Within r2SCAN+rVV10//rev-vdW-DF2, the reaction CH3OH* → CH3O* + H* on Ru(0001) precovered with 2.9 CH2CHCH2 per nm² (1.02 nm² cell) (remark: the same calculation in rev-vdW-DF2 missed its lab check on clean surfaces' barriers; it binds differently on the clean surface) is found to have a change in transition-state energy from the clean surface, with both energies relative to the gas of -0.03 eV.
the reaction Rh(EtCp)(cod)* → Rh(cyclo[CH2CH2CHCHCH2CHCHCH])(EtCp)* + H* on Rh(111) precovered with 7.6 O per nm² (1.57 nm² cell, cod: 1,5-cyclooctadiene) was studied in rev-vdW-DF2 (remark: this method missed its lab check on clean surfaces' barriers; the layer has a lower arrangement that the search missed; the layer rearranges into a higher form than its reference, and a lower one may exist; the search may have missed a lower arrangement of the layer; it binds differently on the clean surface), where its change in transition-state energy from the clean surface, with both energies relative to the gas equals 0.46 eV.
the reaction Ir(EtCp)(cod)* → Ir(EtCp)* + cod* on Ir(211) precovered with 7.7 O per nm² (1.82 nm² cell, cod: 1,5-cyclooctadiene) was studied in RPBE//rev-vdW-DF2 (remark: the clean surface was searched harder than the layer; it binds differently on the clean surface), where its change in transition-state energy from the clean surface, with both energies relative to the gas equals 1.57 eV.
Within optB88-vdW//rev-vdW-DF2, the reaction BH3* + Cl* → BH2* + HCl* on Mo(321) precovered with 7.2 Cl per nm² (in-plane cell area 1.11 nm²) (remark: the same calculation in rev-vdW-DF2 missed its lab check on clean surfaces' barriers; the layer rearranges into a higher form than its reference, and a lower one may exist; it binds differently on the clean surface) is found to have a change in transition-state energy from the clean surface, with both energies relative to the gas of 0.75 eV.